[LDA] Ag2H (P-3m1): DOS near EF (about ±0.2 eV) = 0.137 states/eV per atom
[SCAN] IrCu (P4/mmm), on the lattice of NiCu: DOS near EF (about ±0.2 eV) = 1.045 states/eV per atom, average vF = 4.705 10⁵ m/s